crystal & space group & system & method & remark & result \\
\hline
LaYO$_{3}$ & P$\bar{6}$m2 & As dopant on an O site, substitution level 1/18 & PBEsol & - & calculated occupied-unoccupied gap 0.428 eV \\
Ti3Al & P63/mmc & Nb substituting for Al, 1 in 6 & MS1 & - & calculated occupied-unoccupied gap 0.000 eV \\
AgHg$_{2}$BSe$_{4}$ & I$\bar{4}$ & Sb dopant on a Hg site (site 1 of 2), substitution level 1/8 & PBEsol & - & calculated occupied-unoccupied gap 0.000 eV \\
ordered CdS$_{0.6}$Te$_{0.4}$ & Cm & P dopant on a S site (site 2 of 3), substitution level 1/9 & HISS & - & calculated occupied-unoccupied gap 0.000 eV \\
B3 BeSe & - & Co dopant on a Be site, substitution level 1/16 & PBEsol & - & calculated occupied-unoccupied gap 0.903 eV \\
In$_{7}$GaSe$_{5}$S$_{3}$ & P3m1 & Sb dopant on a S site (site 3 of 3), substitution level 1/12 & r²SCAN50 & - & calculated occupied-unoccupied gap 1.970 eV; total spin moment per cell 1 μ_B; highest spin moment of any atom 0.314 μ_B \\
TiS2 & I41/amd & - & PBEsol+U & - & calculated occupied-unoccupied gap 0.000 eV \\
ordered NbAs$_{0.5}$P$_{0.5}$ & C2 & Bi dopant on a P site (site 2 of 2), substitution level 1/9 & r2SCAN & - & calculated occupied-unoccupied gap 0.000 eV \\
NiBi2F8 & - & neutral F vacancy (next to 1 Ni) in a sheet, 33-atom cell & HSE06 & - & calculated occupied-unoccupied gap 1.894 eV; total spin moment per cell 5 μ_B; highest spin moment of any atom 1.797 μ_B \\
In$_{6}$Ga$_{2}$As$_{5}$Sb$_{3}$ & Cm & P dopant on a Sb site (site 2 of 3), substitution level 1/6 & PBEsol & - & calculated occupied-unoccupied gap 0.000 eV \\
InAl$_{4}$P$_{4}$Sb & R3m & neutral P vacancy (site 4 of 4), periodic cell with 40 atoms & rev-vdW-DF2 & doubtful: the moment doesn't fit the electron count, so bands are partly filled on this k-mesh & calculated occupied-unoccupied gap 0.000 eV \\
InGa$_{6}$AlSb$_{8}$ & P1 & neutral Sb vacancy (site 7 of 8), periodic cell with 32 atoms & LDA & - & calculated occupied-unoccupied gap 0.000 eV \\
In$_{2}$Ga$_{2}$AsSb$_{3}$ & Pm & - & HSE06 & - & calculated occupied-unoccupied gap 0.015 eV \\
CsPbIrH6 & P3m1 & neutral Cs vacancy, 72-atom cell & r²SCAN0 & - & calculated occupied-unoccupied gap 1.749 eV; total spin moment per cell 1 μ_B; highest spin moment of any atom 0.155 μ_B \\
Ge3SiC4 & Cm & Sn substituting for C (site 3 of 3), 1 in 16 & PBEsol & - & calculated occupied-unoccupied gap 0.000 eV \\
La$_{3}$CrAlS$_{7}$ & P6$_{3}$ & Se dopant on a S site (site 1 of 3), substitution level 1/14 & HSE06 & - & calculated occupied-unoccupied gap 1.775 eV; total spin moment per cell 8 μ_B; highest spin moment of any atom 3.606 μ_B \\
In$_{5}$Ga$_{3}$As$_{3}$Sb$_{5}$ & Cm & - & LDA & - & calculated occupied-unoccupied gap 0.000 eV \\
rutile GeO$_{2}$ & - & Nb dopant on a Ge site, substitution level 1/16 & DD-r²SCANH & - & calculated occupied-unoccupied gap 2.450 eV; total spin moment per cell 1 μ_B; highest spin moment of any atom 0.567 μ_B \\
YZnSbO & P4/nmm & neutral Sb interstitial, periodic cell with 32 atoms & HSE06 & - & calculated occupied-unoccupied gap 0.000 eV \\
ZnSb$_{2}$Te & R3m & Se dopant on a Te site, substitution level 1/7 & r²SCAN+D3(BJ) & - & calculated occupied-unoccupied gap 0.079 eV \\
Cu$_{2}$ZnSnSe$_{4}$ & I$\bar{4}$2m & Sc dopant on a Cu site, substitution level 1/10 & HSE12 & - & calculated occupied-unoccupied gap 0.000 eV \\
ordered Sn$_{0.0625}$Ge$_{0.375}$Si$_{0.5625}$ & Pm & P dopant on a Si site (site 1 of 9), substitution level 1/18 & PBEsol & - & calculated occupied-unoccupied gap 0.000 eV \\
cubic BaZrO$_{3}$ & - & As dopant on an O site, substitution level 1/24 & PBEsol0 & - & calculated occupied-unoccupied gap 1.864 eV; total spin moment per cell 1 μ_B; highest spin moment of any atom 0.425 μ_B \\
ordered Hg$_{0.4}$Zn$_{0.6}$Te & Cm & Au dopant on a Hg site (site 1 of 2), substitution level 1/6 & LDA & - & calculated occupied-unoccupied gap 0.000 eV \\